Simulation summary

r2SCAN-D4//ωB97X-D3(BJ) run on ionizing electron–BF₂(NH₂) collision producing BF₂ + NH₂⁺ + 2e in the gas phase (remark: not checked against measurements) finished: thermodynamic threshold (T = 0 K) = 16.61 eV
r2SCAN+rVV10 run on amorphous HfO₂ surface bearing 6.7 OH groups per nm², reaction O-H* + MoCl5 → O-MoCl4* + HCl at a full inhibitor layer of butylphosphonic acid (bound by BuPO3H2 + OH* → PC4H10O3* + H2O; 3.3 per nm²), less one molecule per cell,, 1.19 nm² cell (remark: not checked against measurements; a product has no bond to the surface, and might desorb; one patch of a glass that a learned potential made) finished: ΔE_rxn (separated reactants → adsorbed products) = -1.60 eV
HSE06 ΔSCF on r2SCAN+rVV10 geometries run on 2×1-reconstructed Si(100) slab with both atoms of every dimer singly F-terminated, C atom (bonded to 3 H and Si; one of 3 alike) of intact adsorbed SiMe3(NMe2), coverage 0.85 per nm² (remark: not checked against measurements) finished: C 1s BE shift referenced to C attached to 3 H and one Si in TMSDMA vapor = 0.69 eV
r2SCAN on r2SCAN+rVV10 geometries run on free-standing (1̄11) slab of monoclinic (P21/c) ZrO₂ with 5 cation layers, with 1 × (O added as a peroxide) on each face per 44 Å² cell (remark: not checked against measurements) finished: surface energy σ (mean of both faces, relative to the crystal and free O2 at 0 K) = 1.22 J/m2, energy with respect to the bulk monoclinic (P21/c) phase and isolated O₂ at 0 K = 338.8 meV per cation, oxygen adsorption energy E_ads per adatom in the peroxo configuration, with respect to the clean film and O₂ (exothermic if negative) = 0.230 eV, absolute difference in E_vac between the top and bottom surfaces = 0.00 eV
rev-vdW-DF2 run on As substituting for one Si atom at a depth of 4.6 Å in Si/Ti-terminated C54-TiSi₂(131), axes a < b < c finished: height of As relative to the top atomic plane of the clean surface = -4.56 angstrom, off-center displacement of As = 0.03 angstrom, distance between As and the closest Ti atom = 2.54 angstrom, distance between As and the closest Si atom = 2.62 angstrom, Bader effective charge of As = -0.84 e, maximal displacement magnitude among host atoms = 0.12 angstrom
HSE06 (partly with r2SCAN force constants) + T-matrix and Boltzmann transport run on bixbyite diindium trioxide, B incorporated on the In sublattice, C2-symmetric In site, neutral, B relaxed off the site, like an interstitial beside a vacancy, 1e20 defects/cm³ (remark: the same calculation in r2SCAN missed its lab check) finished: phonon heat conductivity at a temperature of 200 K = 12.5 W/mK, phonon heat conductivity at a temperature of 400 K = 6.93 W/mK, phonon heat conductivity at a temperature of 600 K = 5.09 W/mK
r²SCAN run on amorphous InGaZnO₄ generated with a cooling rate of 3 K/ps, O atom (neighbours Ga at 1.97 Å (which has 3 O), In at 2.20 Å (5 O), In at 2.23 Å (4 O), In at 2.37 Å (6 O); 2.64 Å from the defect) at an O vacancy (charge +1; the missing O was bonded to 1 In, 1 Ga and 2 Zn; nearest metals Ga at 1.8 Å, Zn at 1.9 Å, In at 2.5 Å, Zn at 2.8 Å and Ga at 3.6 Å) (remark: not checked against measurements; a learned potential made the glass; it may ionize in a larger cell; this form is never the stable one in HSE06) finished: ¹⁷O Fermi contact term = -91.0 MHz, ¹⁷O hyperfine principal value (smallest in magnitude) = -82.0 MHz, ¹⁷O hyperfine tensor eigenvalue of second-largest magnitude = -83.0 MHz, ¹⁷O hyperfine principal value (largest in magnitude) = -108 MHz
r2SCAN+rVV10 run on WCl₅ adsorbed on the clean Cu(111) surface, coverage 1.14 per nm², intact finished: net Bader charge of the adsorbate = -1.04 e, adsorbate-induced work-function shift, Δφ = 0.76 eV, absolute Hirshfeld spin moment of the adsorbate = 2.27 Bohr magnetons
PBE0-D3(BJ) run on gas-phase reaction SiMe3(NMe2) + HF → SiMe3F + HNMe2 (remark: not checked against measurements; the barrier from the reactants' complex may be much higher) finished: enthalpy of activation at 298 K (one step, relative to separated reactants) = 10.0 kJ mol⁻¹, ΔS^‡ of the elementary step at 298 K and 1 bar, vs. separated reactants = -152 J/(mol K)
r2SCAN on r2SCAN+rVV10 geometries run on W(110) (clean surface), C atom (bonded to 2 C, and to 3 W of the surface; one of 2 alike) of intact adsorbed 3-hexyne, coverage 0.88 per nm² finished: ground-state QTAIM charge of C = -0.62 e, atoms-in-molecules (AIM) charge on C with the core vacancy present and its charge counted = -1.37 e, Bader electrons gained by the adsorbate upon core-hole creation (overestimates the charge transfer) = 0.91
RPBE run on chlorine substituted for scandium at the coincidence-site-lattice (CSL) interface of Al₃Sc(111) and Ru(0001), one solute atom per 0.87 nm², matched at 3:13 surface cells, rotated by 16.1°, Ru strained by 2.7% and 2.7% (remark: not checked against measurements; an idealized interface, with no sites tried inside the Ru) finished: E_seg at the most stable segregation site, relative to a substitutional site in bulk Al₃Sc (negative if bound) = -1.00 eV
r2SCAN+rVV10 run on Cu₂O(100) with 5.6 bridging OH per 100 Å² (model for the native oxide on copper), (1-ethyl-1,4-cyclohexadiene)(ethylbenzene)ruthenium adsorbed, 1.43 nm² cell (remark: crowded by its periodic images) finished: Δμ per cell on adsorption (positive for positive end outward) = 0.31 e Å, zero-point energy (ZPE) contribution to the adsorption energy = 0.02 eV, adsorption entropy ΔS_ads at 250 °C and 1 bar, harmonic approximation = -207 J/(mol K)